First-principles data

* AuNi2Zr2 [P4/mbm]: SCAN+rVV10 density of states within about 0.4 eV of the Fermi level 0.619 states/eV per atom
* Ni5Ta [F-43m], neutral nickel vacancy (V_Ni) (16-fold site), 24-atom cell, Ni-rich: MACE-MPA-0 (machine-learned potential) formation energy 1.94 eV
* Ga6Sr [P4/nbm], (101) slab, 9.5 Å film: HISS (remark: doubtful) density of states within about 0.2 eV of the Fermi level 0.289 states/eV per atom
* In2MgSr3, (110)-oriented film, about 9 Å thick: GGA-PBEsol density of states within about 0.2 eV of the Fermi level 1.034 states/eV per atom
* In3N2As [Cm], neutral In vacancy (site 4 of 6), 36-atom cell, from the pure elements: GGA-PBEsol formation energy 4.40 eV
* FrCsMn2Br6 [P-6m2]: HSE06 hybrid DFT (remark: not the ground state) largest spin moment on one atom 4.619 μB
* Ag4AuPd [C2/m], (100) slab, 17.0 Å film: AM05 work function 4.06 eV
* Sr3SiO [Imma], silicon-site antimony (Sb_Si), 1 in 8: r2SCAN meta-GGA lattice constant a 7.125 Å, lattice constant b 10.07 Å, lattice constant c 7.163 Å, mean distance from the doped site to its 12 nearest neighbours 3.642 Å, change in volume per atom 0.382 %
* FeSi-type RuGe, ruthenium-site selenium (Se_Ru), 1 in 16: GGA-PBEsol (remark: doubtful: the moment doesn't fit the electron count, so bands are partly filled on this k-mesh) calculated gap between filled and empty levels 0.000 eV
* RuLa5Te4, (001)-oriented film, about 10 Å thick (on the ordered crystal's own axes), with Ti for the outermost Ru: GGA-PBEsol work function 3.22 eV
* Ti2NbAl3 [Cmmm], neutral Al-on-Nb antisite, 36-atom cell, from the pure elements: HSE06 hybrid DFT (remark: doubtful: it includes the strain energy of another functional's geometry) formation energy 0.23 eV
* Ni4CaSr7 [P1]: r2SCAN meta-GGA formation energy 0.00 eV per atom
* Te3SeO8 [C2]: r2SCAN meta-GGA electron effective mass 1.06 electron masses
* Cu13Pd2 [P-1]: HSE06 hybrid DFT density of states within about 0.4 eV of the Fermi level 0.232 states/eV per atom
* černýite (copper cadmium tin sulfide), tin-site vanadium, 1 in 4: r2SCAN meta-GGA substitution energy -1.26 eV
* Co2IrCr [Cmcm], (110) slab, 8.8 Å film: r2SCAN meta-GGA (remark: doubtful) magnetic moment 0.98 μB per atom
* Ti2NiAs [P21/m], (010) surface, 3.6 Å film: r2SCAN meta-GGA calculated band gap 0.00 eV
* AlCoTa4 [P4/mcc], (101) slab, 7.8 Å film: HISS calculated band gap 0.00 eV
* MoHfSi4 [P4/mmm], neutral silicon vacancy (V_Si) (9-fold site), 24-atom cell: rev-vdW-DF2 density of states within about 0.4 eV of the Fermi level 0.398 states/eV per atom
* In2Ga4As5Sb [C2], neutral Ga vacancy (next to 3 As and 1 Sb), 24-atom cell: HSE06 hybrid DFT calculated gap between filled and empty levels 0.000 eV
* SnAlBaH [P3m1], (11-20) slab, 9.1 Å film: vdW-DF-cx (remark: doubtful: it includes the strain energy of another functional's geometry) surface energy 0.90 J/m²
* zinc telluride [P63mc], (10-10) slab, 11.1 Å film: HSE06@PBE ionization energy 5.62 eV; vs measured: ZnTe (cubic): ionisation energy 5.76 eV (298 K, photoelectric threshold)
* orthorhombic neptunium, (001) slab, 8.3 Å film: r²SCAN+SOC work function 2.87 eV
* ScMoO4F [C2/m]: HSE06 hybrid DFT calculated smallest direct gap 5.366 eV